Within transition-state theory on r2SCAN+rVV10, the reaction MoOF3* + H2 → MoHF3(OH)* on O-terminated TiN(111) (a complete O layer on the sites of the next N layer, H on a third of the O) carrying the product of O-H* + MoOF4 → O-MoOF3* + HF (0.93 nm² cell, gas at 10 Pa) (remark: not checked against measurements; with estimated vibrations) is found to have a log10 of the prefactor of the reaction from the adsorbed state in s⁻¹ (250 °C) of 9.7 and a log10 of the rate constant of the reaction from the adsorbed state in s⁻¹ (250 °C) of -5.8.
The reaction O-H* + Ru(EtCp)2 → O-Ru(EtCp)* + EtCpH (Ru(EtCp)2 = bis(ethylcyclopentadienyl)ruthenium) at a full inhibitor layer of (dimethylamino)trimethylsilane (bound by SiMe3(NMe2) + H* → SiC3H9* + C2H7N; 2.3 per nm²) on hydroxylated rutile SnO2(110), with 4.7 terminal OH and 4.7 bridging OH per nm² (1.29 nm² cell, gas at 10 Pa) was studied in transition-state theory on r2SCAN+rVV10 (remark: not checked against measurements; from a constrained structure, not a true saddle; its electronic state is in doubt; sensitive to the slab's thickness; with estimated vibrations), where its Arrhenius activation energy of the reaction from the adsorbed state (250 °C) equals 5.84 eV, its log10 of the prefactor of the reaction from the adsorbed state in s⁻¹ (250 °C) equals 14.4, its log10 of the rate constant of the reaction from the adsorbed state in s⁻¹ (250 °C) equals -41.9 and its log10 of the reaction probability per collision (250 °C) equals -56.3.
The reaction O-H* + Si3H8 → O-SiH2(SiH3)* + SiH4 on amorphous HfO2 with 6.7 OH/nm² (1.19 nm² cell) was studied in ωB97M-V//r2SCAN+rVV10 (remark: not checked against measurements; one patch of a glass that a learned potential made), where its reaction energy (from the separated reactants to the adsorbed products) equals -1.72 eV, its reaction energy (from the separated reactants to the separated products) equals -1.18 eV and its desorption energy of the gaseous product equals 0.53 eV.
Within r2SCAN+rVV10, tris(methylcyclopentadienyl)yttrium adsorbed on a full inhibitor layer of (dimethylamino)trimethylsilane (bound by SiMe3(NMe2) → SiC5H14N* + ½ H2; 2.0 per nm²), less one molecule per cell, on bare W(110) (1.48 nm² cell) is found to have a shortest distance from the molecule's C to the surface's W of 2.16 Å, a height of the precursor's Y above the undisturbed layer's top heavy atom of -0.4 Å and a net Bader charge of the adsorbed molecule of -1.10 e.